{"compound": "Mg2TiGeO6", "space_group": "R3, no. 146", "method": "DFT (PBE)", "calculated widest DOS gap near the Fermi level E_F [eV]": 3.315, "calculated ε(lowest unoccupied) − ε(highest occupied) [eV]": 3.315}
{"compound": "GeSi2N4", "space_group": "P21/m, no. 11", "method": "AM05", "calculated widest DOS gap near the Fermi level E_F [eV]": 3.632, "calculated ε(lowest unoccupied) − ε(highest occupied) [eV]": 3.632}
{"compound": "CrGaO3", "space_group": "R3c", "system": "neutral Ga-on-Cr antisite, 40-atom cell", "method": "LDA+U", "calculated widest DOS gap near the Fermi level E_F [eV]": 3.318, "calculated ε(lowest unoccupied) − ε(highest occupied) [eV]": 3.318}
{"compound": "Mg3NP", "space_group": "Pnma", "method": "r2SCAN meta-GGA", "calculated widest DOS gap near the Fermi level E_F [eV]": 2.049, "calculated ε(lowest unoccupied) − ε(highest occupied) [eV]": 2.049}
{"compound": "SnGeSe2", "space_group": "Pmn21", "system": "Te substituting for Se (next to 3 Sn), 1 in 16", "method": "PBE0@PBE", "calculated widest DOS gap near the Fermi level E_F [eV]": 1.429, "calculated ε(lowest unoccupied) − ε(highest occupied) [eV]": 1.429}
{"compound": "beta-silicon nitride", "experiment": "Si3N4 (amorphous): band gap 5.0 eV (298 K)", "method": "DFT-LDA", "calculated widest DOS gap near the Fermi level E_F [eV]": 4.056, "calculated ε(lowest unoccupied) − ε(highest occupied) [eV]": 4.056}
{"compound": "BiSb3Se3Te3", "space_group": "Cm, no. 8", "system": "neutral V_Sb defect (site 2 of 3), 30 atoms/cell", "method": "rev-vdW-DF2", "remark": "doubtful: the moment doesn't fit the electron count, so bands are partly filled on this k-mesh", "calculated widest DOS gap near the Fermi level E_F [eV]": 0.312, "calculated ε(lowest unoccupied) − ε(highest occupied) [eV]": 0.000}
{"compound": "CsLaS2", "space_group": "R-3m, no. 166", "system": "Hf_La defect, 1/7 substitution", "method": "DFT (PBEsol)", "calculated widest DOS gap near the Fermi level E_F [eV]": 2.212, "calculated ε(lowest unoccupied) − ε(highest occupied) [eV]": 0.000}
{"compound": "GeSi3O8", "space_group": "Cmmm, no. 65", "method": "PBE0", "calculated widest DOS gap near the Fermi level E_F [eV]": 6.316, "calculated ε(lowest unoccupied) − ε(highest occupied) [eV]": 6.316}
{"compound": "CaMgO4", "space_group": "P21/c, no. 14", "system": "neutral Ca_Mg defect, 24 atoms/cell", "method": "PBE0@PBE", "calculated widest DOS gap near the Fermi level E_F [eV]": 6.444, "calculated ε(lowest unoccupied) − ε(highest occupied) [eV]": 6.444}
{"compound": "Ca3PbF8", "space_group": "Cmmm, no. 65", "method": "HSE06@PBE", "calculated widest DOS gap near the Fermi level E_F [eV]": 6.478, "calculated ε(lowest unoccupied) − ε(highest occupied) [eV]": 6.478}
{"compound": "InBP2", "space_group": "P-4m2, no. 115", "system": "Zn on the B site, site fraction 1/8", "method": "DFT (PBE)", "calculated widest DOS gap near the Fermi level E_F [eV]": 0.378, "calculated ε(lowest unoccupied) − ε(highest occupied) [eV]": 0.000}
{"compound": "Ga3P2As", "space_group": "Cm, no. 8", "system": "Hg_Ga defect (site 6 of 6), with 8.33% mercury", "method": "vdW-DF-C09", "calculated widest DOS gap near the Fermi level E_F [eV]": 0.751, "calculated ε(lowest unoccupied) − ε(highest occupied) [eV]": 0.000}
{"compound": "Sn2Ge2SeTe3", "space_group": "Pm, no. 6", "system": "In_Sn defect (8-fold site), 1/8 substitution", "method": "r2SCAN meta-GGA", "calculated widest DOS gap near the Fermi level E_F [eV]": 0.400, "calculated ε(lowest unoccupied) − ε(highest occupied) [eV]": 0.000}
{"compound": "RbYOS", "space_group": "Pmm2", "system": "P substituting for S, 1 in 8", "method": "DFT (PBE)", "calculated widest DOS gap near the Fermi level E_F [eV]": 0.688, "calculated ε(lowest unoccupied) − ε(highest occupied) [eV]": 0.688}
{"compound": "K4ZnAs2", "space_group": "R-3m, no. 166", "method": "PBE+D3(BJ)", "calculated widest DOS gap near the Fermi level E_F [eV]": 0.733, "calculated ε(lowest unoccupied) − ε(highest occupied) [eV]": 0.733}